RPBE-D3//r2SCAN+rVV10 gives iPrOH adsorbed on a free monolayer of WS2 (coverage 0.72 per nm², intact) (remark: not checked against measurements) an adsorption energy (negative if bound) of -0.36 eV.